1. interstitial-type H defect near the boundary of non-crystalline HfO₂ on non-crystalline In₂O₃, depth of 0.9 Å in amorphous In₂O₃ from interface 1, 1 O neighbor(s) in charge state +1, 2 In neighbor(s) in charge state -1: HISS (remark: one site in one model; shallow levels aren't counted) stable charge across the gap of amorphous In2O3 1 e